Simulation summary

At the r2SCAN level, wurtzite ZnS with Ca on 8.33% of the cation sites (stress-free, one quasi-random Zn44Ca4S48 cell, lowest unconstrained path found for polarization reversal in 48 formula units) (remark: not checked against measurements) shows an activation barrier for ferroelectric switching of 68.6 meV per formula unit.